MgBeTe2 (I-42d), (102) surface, ending in Te over Mg2Be2Te2, from the bulk band edges
functional: HSE06 hybrid DFT
ionisation energy: 5.97 eV

Al3.5Ni0.5C3 (R-3m), random solid solution
functional: r2SCAN meta-GGA
mean nearest-neighbor Al–C bond distance: 2.05 Å
mean nearest-neighbor Ni–C bond distance: 2.06 Å

Sr2NdSbO6 (P21/c), (10-1) surface, ending in O over O and O, from the bulk band edges
functional: HSE06 hybrid DFT
remark: 4f levels left out
ionisation energy: 6.64 eV

PrHo3S6 (P21/m), substitutional Zr on the Pr site, Δμ at the growth limit of lowest defect ΔH_f
functional: r2SCAN with HSE06 band edges
remark: further charges may be stable
formation energy (charge +2, Fermi level at VBM): -0.01 eV
formation energy (charge +1, Fermi level at VBM): -0.47 eV
formation energy (charge 0, Fermi level at VBM): 1.00 eV